Computed values

1. Sr2Au3In2 (Cmcm), neutral Sr vacancy: r2SCAN change in net magnetic moment per vacancy 0.00 μ_B
2. α-quartz SiO2 (P3121), neutral O vacancy: r2SCAN change in net magnetic moment per vacancy 0.00 μ_B
3. AgMg2AlSe4 (I-42m), V_{Mg}^× defect: r2SCAN+rVV10 change in net magnetic moment per vacancy 2 μ_B
4. CaNb3O6 (Immm), V_{O}^× defect: r2SCAN change in net magnetic moment per vacancy 0.00 μ_B
5. B1 lithium chloride, V_{Li}^× defect: r2SCAN change in net magnetic moment per vacancy 0.00 μ_B
6. InAlN2 (P21), neutral Al vacancy: r2SCAN change in net magnetic moment per vacancy 1 μ_B
7. Al6Ge5 (R-3c), V_{Al}^× defect: r2SCAN change in net magnetic moment per vacancy 0.00 μ_B
8. Gd3Pd2In3 (P-62m), V_{Pd}^× defect: r2SCAN change in net magnetic moment per vacancy 0.00 μ_B
9. Pr2InTe (R-3m), V_{In}^× defect: r2SCAN+rVV10 (remark: 4f moments left out) change in net magnetic moment per vacancy 0.00 μ_B
10. ScZrN2 (R-3m), V_{N}^× defect: r2SCAN change in net magnetic moment per vacancy 0.00 μ_B
11. Ti2Sn3O10 (Cmm2), V_{Ti}^× defect: r2SCAN change in net magnetic moment per vacancy 0.00 μ_B
12. Li4Mn3Ti5O16 (Cm), neutral O vacancy: r2SCAN+U change in net magnetic moment per vacancy 0.00 μ_B
13. A15 Ti3Pd, V_{Pd}^× defect: r2SCAN change in net magnetic moment per vacancy -8.13 μ_B
14. Ti3AgN (Pm-3m), neutral N vacancy: r2SCAN change in net magnetic moment per vacancy 0.01 μ_B
15. ScPd (Pm-3m), V_{Pd}^× defect: r2SCAN change in net magnetic moment per vacancy 0.00 μ_B
16. Y6GaTe3S2 (C2/m), V_{Ga}^× defect: r2SCAN+rVV10 change in net magnetic moment per vacancy 0.00 μ_B
17. PtZn2Ga (P63/mmc), V_{Zn}^× defect: r2SCAN change in net magnetic moment per vacancy 0.00 μ_B
18. tetragonal SrHfO3 (I4/mcm), neutral O vacancy: r2SCAN change in net magnetic moment per vacancy 0.00 μ_B
19. CsAu2Bi2 (P21/m), neutral Bi vacancy: r2SCAN+rVV10 change in net magnetic moment per vacancy 0.00 μ_B
20. BiSc4Se3 (Pmmm), V_{Se}^× defect: r2SCAN change in net magnetic moment per vacancy 0.00 μ_B
21. Mn2Ir (Cmcm), neutral Ir vacancy: r2SCAN change in net magnetic moment per vacancy 0.25 μ_B
22. Ga8SnGeSb4Te2 (P-42m), V_{Ga}^× defect: r2SCAN+rVV10 change in net magnetic moment per vacancy 0.00 μ_B
23. β-K2SO4-type barium orthosilicate, V_{O}^× defect: r2SCAN change in net magnetic moment per vacancy 0.00 μ_B
24. Ag3GeS4 (I-42m), V_{Ag}^× defect: r2SCAN+rVV10 change in net magnetic moment per vacancy 0.00 μ_B